Calculated properties

We ran r2SCAN on triclinic ZnAgCuSiSTe₃ (space group P1) (+1.6% equibiaxial strain in (001)) and found that its V/N is 26 Å^3/atom. We ran PBEsol on tetragonal GaIr₂Zr (space group P4/mmm) (remark: doubtful) and found that its mean carrier speed at the Fermi energy is 5.790 10⁵ m/s. We ran PBEsol on Zr3PtAl3Ge2 (space group P-62m) and found that its DOS within ~0.2 eV of EF is 0.824 states/eV per atom, its VRH shear modulus G is 44.49 GPa, its Hill-averaged Young's modulus is 120.3 GPa, its elastic modulus C11 is 169.7 GPa, its elastic modulus C12 is 119.8 GPa and its elastic modulus C13 is 106.4 GPa. When tetragonal AlZn₆Ta (space group P4/mmm) is calculated with MACE-MPA-0 (machine-learned potential), the V/N is 15 Å^3/atom. When monoclinic CdZnSr₂O₂S₂ (space group Cm) is calculated with HSE06, the calculated VBM–CBM gap is 3.3 eV. We ran WC on monoclinic AlInSc₂N₄ (space group Pm) and found that its calculated VBM–CBM gap is 1.8 eV. When orthorhombic Fe₃Ni₂ (space group Immm) is calculated with MACE-MPA-0 (machine-learned potential), the bulk modulus B0 is 157 GPa. Measurements on Fe0.60Ni0.40 (alloy, Fm-3m) find a bulk modulus of 129 GPa (paramagnetic-state modulus). We ran PBEsol on tetragonal TiHfO₄ (space group I4₁/amd) and found that its elastic modulus C44 is 24.84 GPa, its maximum zone-centre phonon frequency ω_max of the modelled cell is 915.4 cm-1, its VRH Poisson's ratio is 0.386, its longitudinal sound velocity vl (polycrystalline) is 6.451 km/s, its polycrystalline transverse sound velocity is 2.781 km/s and its Debye temperature derived from elastic moduli is 409.0 K. We ran RPA@r²SCAN on trigonal PbCaSeO₆ (space group P312) and found that its ΔHf is -1.4 eV atom⁻¹. When triclinic AuBaO₄ (space group P1̄) is calculated with PBEsol (remark: doubtful: it relaxed to a cell whose proportions differ from the given one's by over 8%), the bulk modulus B0 is 51 GPa. When VWO5 (space group Amm2) is calculated with optB88-vdW, the DOS within ~0.2 eV of EF is 0.345 states/eV per atom, the degree of spin polarisation around EF is 79.95 % and the maximum atom-resolved spin moment is 0.819 μB. We ran PET-OMat-S (machine-learned potential) on orthorhombic Al₄GaN₅ (space group Immm) and found that its V/N is 9 Å^3/atom. We ran HSE06 on tetragonal LiZr₅ (space group P4/mmm) (remark: without LO-TO splitting) and found that its highest Γ-point phonon frequency is 354 cm-1. When tetragonal PdNiNb (space group I4mm) is calculated with r²SCAN+rVV10, the ΔHf is -0.3 eV atom⁻¹. When rhombohedral Ga₂In₃P₂Sb₃ (space group R3m) is calculated with PET-OMAD-S (machine-learned potential), the ΔHf is -0.1 eV atom⁻¹. We ran LDA on rhombohedral AuSr₂As (space group R3m) and found that its bulk modulus B0 is 41 GPa.